Simulation summary

We ran r2SCAN on LaNbRh₂Sb₂ (Pmn2₁) and found that its main component Vzz of the EFG tensor at La is -6.45 ×10²¹ V/m², its asymmetry parameter η of the La EFG tensor is 0.80, its abs(CQ) for La is 32.1 MHz, its frequency of the uppermost La NQR line is 6.42 MHz, its main component Vzz of the EFG tensor at Nb is 1.79 ×10²¹ V/m² and its asymmetry parameter η of the Nb EFG tensor is 0.68.

We ran HSE06 on Tl₃PuSb₂S₆ (P-1) and found that its computed Eg (direct) is 1.82 eV.